DFT results

Task: estimate the rev-vdW-DF2//r2SCAN+rVV10 result for the reaction Al* + 2 Zn(CH3)2(g) → [2 Zn in Al's place, with 1 CH3 adsorbed]* + Al(CH3)3(g) at a top Al atom (originally bonded to 3 O) on unmodified α-Al2O3(0001) surface (1.37 nm² surface cell) (remark: not checked against measurements).
Answer: reaction energy of the conversion 1.52 eV

Q: What does HSE06 ΔSCF on r2SCAN+rVV10 geometries give for an F atom (bonded to C; one of 2 alike) of intact adsorbed CHF3 on fluorinated monoclinic HfO2(001), with 7.6 bridging F per nm² (coverage 0.95 per nm²) (remark: its lab check passed, but had no case like this; one of several forms of this termination; the surface is metastable, as it has a lower form)?
A: The F 1s core-level binding energy (CLBE, from the surface's pre-adsorption vacuum level, aligned to one measured peak) is 694.33 eV.

Q: What does LAK on r2SCAN geometries give for an O atom (of a hydroxyl; neighbours Zn at 2.01 Å (which has 4 O), In at 2.16 Å (5 O); H at 0.966 Å; 0.97 Å from the defect) at interstitial H (charge -1; as a hydroxyl; nearest metals Zn at 2.7 Å, In at 2.7 Å, In at 3.1 Å, Zn at 3.2 Å and Ga at 3.3 Å) in amorphous In-Ga-Zn oxide (In:Ga:Zn = 1:4:1) (remark: such values missed their lab check; a learned potential made the glass; metals trap two of the electrons, and in HSE06 such forms are almost never as stable as charge +1)?
A: The ¹⁷O quadrupole coupling constant (C_Q) is -6.92 MHz and the EFG asymmetry parameter η is 0.52.

Task: estimate the harmonic transition-state theory on rev-vdW-DF2 result for the reaction (CH3)2NNH2* → CH3N(CH2)NH2* + H* on Ru(0001) precovered with 2.9 PF3 per nm² (1.02 nm² cell) (remark: this method missed its lab check on clean surfaces' barriers; may be too fast, as any rise to the separated fragments isn't counted).
Answer: 200 °C forward rate constant, log10(k/s⁻¹) 6.7, 300 °C forward rate constant, log10(k/s⁻¹) 7.7 and 400 °C forward rate constant, log10(k/s⁻¹) 8.5

Task: estimate the HSE06-D3(BJ)//r2SCAN+rVV10 result for the reaction O-H* + O-Ni(acac)* → (O)2Ni* + Hacac (later ligand exchange; following O-H* + Ni(acac)2 → O-Ni(acac)* + Hacac; the grafted Ni is bonded to one O, one OH and one Si of the surface) on amorphous SiO2 with 4.1 OH/nm² (1.45 nm² surface cell) (remark: not checked against measurements; a second program differs on some of this step's energies; a structure isn't fully relaxed; its electronic state is in doubt; one patch of a glass that a learned potential made).
Answer: reaction energy to the separated products 2.80 eV and desorption energy E_des (gaseous product) 1.93 eV

Q: What does r2SCAN with a full core hole give for an O atom (neighbours In at 2.08 Å (which has 5 O), In at 2.18 Å (5 O), In at 2.24 Å (6 O), In at 2.53 Å (6 O); 1.98 Å from the defect) at an O vacancy (charge +2; the missing O was bonded to 3 In; nearest metals In at 2.0 Å, In at 2.0 Å, In at 2.2 Å, In at 3.4 Å and In at 3.4 Å) in a-In-Zn-O (cation ratio In:Zn = 2:1) (broadening of 1 eV, energy axis shifted so the ZnO peak matches experiment) (remark: not checked against measurements; a learned potential made the glass)?
A: The maximum cross-section σ_max of the 1st of 4 O K-edge absorption peaks is 1.10 Mb, the O K-edge absorption cross section at the 2nd of 4 peaks is 0.86 Mb, the O K-edge NEXAFS cross section at the 3rd of 4 maxima is 0.47 Mb and the O K-edge absorption cross section at the 4th of 4 peaks is 0.42 Mb.

Task: estimate the harmonic transition-state theory on RPBE//rev-vdW-DF2 result for the step AlI3* → AlI2* + I* on I-precovered RhAl(110) (Al/Rh termination, 4.9 I nm⁻²) (surface cell area 1.01 nm²) (remark: an adsorbed state may be short-lived; the barrier may be too high, as the path starts above the reactants' lowest state; no saddle, and the path may rise further; may be too fast, as any rise to the separated fragments isn't counted; the reactant is unbound in this method, so this means little).
Answer: 200 °C forward rate constant, log10(k/s⁻¹) 7.5, 300 °C forward rate constant, log10(k/s⁻¹) 8.4 and 400 °C forward rate constant, log10(k/s⁻¹) 9.0

Task: estimate the HISS result for a Si vacancy near the interface of Al2O3 on Si(001) (0.4 Å into the Si from interface 2, the lower (001) face of Si against Al2O3, at a site bonded to 2 O + 2 Si) (remark: one site in one model; includes a wider rearrangement of the stack; the carrier is trapped on other atoms nearby; its rebonding leaves an atom further out short of a bond; not converged with the cell's size; the same calculation in HSE06 missed its lab check).
Answer: U_eff = E(q+1) + E(q−1) − 2E(q) at q = +1 0.31 eV and U_eff = E(q+1) + E(q−1) − 2E(q) at q = 0 0.66 eV